Computed values

At the rev-vdW-DF2 level, C2H2* dissociation to 2 CH* on Mo(111) (remark: not checked against measurements) shows a ΔE of reaction with adsorbates at infinite separation of 0.10 eV.